Simulation summary

Crystal, Space group, Case, Method, Remark, Magnetic moment per atom [μ_B/atom]
MnCoGe, "P63/mmc, hexagonal", "(10-10) slab, 13.9 Å thin film", HISS, -, 1.61
NiVO4, C2/c, "(110) surface, 9.0 Å film", PBEsol, -, 0.17
Sr2NiCu, -, "(10-10) thin film, ~7 Å thick, indexed on the ordered crystal's axes, outermost Cu replaced by Co", PBEsol, -, 0.24
Co5Ni3B4, "Amm2, orthorhombic", -, r2SCAN, -, 0.61
GdNbO4, "I41/a, tetragonal", "(0 0 1) slab, 8.3 Å thin film", HSE06, -, 1.17
CrRuIrGa, -, "(110) thin film, t ≈ 10 Å, outermost Cr atoms replaced with Mo", optB88-vdW, -, 0.33
Ti5CrN6, "C2/m, monoclinic", "(0 1 0) slab, 13.3 Å thin film", r2SCAN, not the ground state, 0.18
Pd13Ni2, P-1, -, v2-sregTM, -, 0.44
MoCrMnAl, F-43m, -, r2SCAN, doubtful, 0.51
LaTa2Fe3, "P4/mmm, tetragonal", "(1 1 0) slab, 10.7 Å thin film", BEEF-vdW, -, 0.39
MoMnAs, -, "(110) thin film, thickness: approx. 8 Å, indexing: ordered cell", EV93, -, 0.23
Cs4RuO4, "C2/m, monoclinic", "(0 1 0) slab, 6.6 Å thin film", r2SCAN, -, 0.22
VNi6Ge6, "P6/mmm, hexagonal", "(10-11) slab, 3.8 Å thin film", r2SCAN, -, 0.30
Gd2CoAl4Ge2, "I4/mmm, tetragonal", "(0 0 1) slab, 9.7 Å thin film", PBEsol, -, 1.56
Cr3Rh7, C2/m, -, r2SCAN, not the ground state, 0.58
FeCuO, P4/nmm, "(110) surface, 8.0 Å film", HSE06, not the ground state, 1.32
Fe2Pt2Pd5, "C2/m, monoclinic", -, vdW-DF, -, 0.90
AuCoO2, "R-3m, rhombohedral", "(11-20) slab, 10.0 Å thin film", r2SCAN, -, 0.28
NbPt, -, "(100) thin film, t ≈ 9 Å, outermost Nb atoms replaced with V", r2SCAN, -, 0.58
Sc4CoNi3, "P4/mmm, tetragonal", "(1 1 0) slab, 4.4 Å thin film", r2SCAN, -, 0.02
Fe3As, P63/mmc, "(0001) surface, 4.2 Å film", BEEF-vdW, -, 1.90
Co4PdNi, "P3m1, trigonal", "(11-20) slab, 3.8 Å thin film", PBEsol, -, 1.42
Sc4Co6InGa, "P-3m1, trigonal", -, PBEsol, doubtful, 0.14
perovskite GdTiO3, -, "(1 0 0) slab, 5.6 Å thin film", PBEsol+U+SOC, -, 1.59
FePt4Pd4, "I4/mmm, tetragonal", -, MS1, -, 0.65
CoFe, "Pm-3m, cubic", "(1 1 0) slab, 7.9 Å thin film", r2SCAN, -, 2.37
MnCoPd2Ni8, "P-1, triclinic", -, BEEF-vdW, -, 0.89
FeB4, "Pnnm, orthorhombic", "(0 0 1) slab, 7.5 Å thin film", PBEsol, -, 0.08
ZrNb4Mn5, P4/mmm, "(101) surface, 6.0 Å film", PBEsol, -, 0.74
TiNb2Ga2, -, "(100) thin film, ~14 Å thick, indexed on the ordered crystal's axes, outermost Ga replaced by Al", PBEsol, -, 0.14
Ba2CrNbO6, "Fm-3m, cubic", -, r2SCAN-L, not the ground state, 0.30
BaYb2NiO5, Immm, "(100) surface, 7.4 Å film", PBEsol, "doubtful: the cells may be in different spin or electronic states, so their differences needn't come from the stated change; 4f moments left out", 0.11